Computed values

Task: estimate the r2SCAN result for the (001) surface of Sr5Sn3 (I4/mcm) (ending in Sn over 2 Sr).
Answer: work function 4.2 eV